Simulation summary

the gas-phase reaction SiH2(NCMe) → SiH2 + MeCN, NCMe: acetonitrile; PBE0-D3(BJ); Si-N distance to the leaving ligand in the reactant: 1.882 Å; total Wiberg-Mayer bond order to the leaving ligand: 0.70; relaxed force constant of the bond that breaks: 138 N/m; Bader charge on the leaving ligand in the reactant: -0.16 e; electronic dissociation energy to unrelaxed fragments: 120 kJ/mol
the gas-phase reaction SiMe3(NEtMe) → SiMe3 + NEtMe; PBE0-D3(BJ); Si-N distance to the leaving ligand in the reactant: 1.733 Å; total Wiberg-Mayer bond order to the leaving ligand: 0.85; relaxed force constant of the bond that breaks: 386 N/m; Bader charge on the leaving ligand in the reactant: -0.79 e; electronic dissociation energy to unrelaxed fragments: 396 kJ/mol